Calculations on the reaction [C4H10Si]H* + MoCl5 → [C4H10Si]MoCl4* + HCl at a full inhibitor layer of butylsilane (bound by SiH3(nBu) → SiC4H11* + ½ H2; 5.6 per nm²), less one molecule per cell, on pristine TiN(100) (1.78 nm² cell, gas at 10 Pa) with transition-state theory on r2SCAN+rVV10 (remark: not checked against measurements; a lower path may exist; from a constrained structure, not a true saddle; other bonds change too; the true top may be higher; with estimated vibrations) yield a log10 of the reaction probability per collision (400 °C) of -21.5. With transition-state theory on optB88-vdW//r2SCAN+rVV10, we obtain for the reaction O-H* + Ru(EtCp)2 → O-Ru(EtCp)* + EtCpH (Ru(EtCp)2 = bis(ethylcyclopentadienyl)ruthenium) at a full inhibitor layer of pivalic acid (bound by tBuCOOH + OH* → C5H9O2* + H2O; 2.8 per nm²), less one molecule per cell, on amorphous SiO2 film surface with an areal OH density of 4.1/nm² (1.45 nm² cell, gas at 10 Pa) (remark: not checked against measurements; an unconfirmed saddle; one patch of a glass that a learned potential made; the slab has a lower form; with estimated vibrations) a log10 of the reaction probability per collision (250 °C) of -15.2. Calculations on the reaction [C2H5O]* + Ru(PhEt)(Et-chd) → [C2H5O]Ru(PhEt)* + Et-chd (Ru(PhEt)(Et-chd) = (1-ethyl-1,4-cyclohexadiene)(ethylbenzene)ruthenium) at a full inhibitor layer of ethanol (bound by EtOH → C2H5O* + ½ H2; 5.7 per nm²) on bare Ru(0001) (1.57 nm² cell, gas at 10 Pa) with transition-state theory on r2SCAN+rVV10 (remark: not checked against measurements; from a constrained structure, not a true saddle; the products lie above the transition state; with estimated vibrations) yield a log10 of the reaction probability per collision (250 °C) of -23.1.